Crystal; Symmetry; System; Theory; Volume per atom [A^3/atom]
TcNi2B2; C2/m; -; r2SCAN; 9.2
SnV7(BO3)8; R-3; -; r2SCAN+U; 9.2
BaYGaO4; Cmcm; spin-unpolarized; r2SCAN+U; 13.3
NiGe6; P-3m1; -; r2SCAN; 19.3
LaHf3As4; P-6m2; -; r2SCAN+rVV10; 21.7
Cs3Ag3As2; R-3m; -; r2SCAN+rVV10; 32.1
Al4SiC2; Fd-3m; -; r2SCAN; 13.9
ordered Mg0.5Zn0.5Mn; F-43m; -; r2SCAN; 15.4
Ba2GaSe3; C2; -; r2SCAN; 35.5
NbNi3Se5; C2/m; -; r2SCAN+rVV10; 17.8
Li2CrNbV2O8; C2/c; -; r2SCAN; 10.5
Mn2WAl; Fm-3m; -; r2SCAN; 14.3
ZrTa5C2; C2; -; r2SCAN; 15.7
NiAuO2(NO3); Cmme; -; r2SCAN+rVV10; 12.4
ScSi3N5; P2_1/m; -; r2SCAN; 10.8
Cu2SnPS4F; P4/nmm; -; r2SCAN+rVV10; 19.3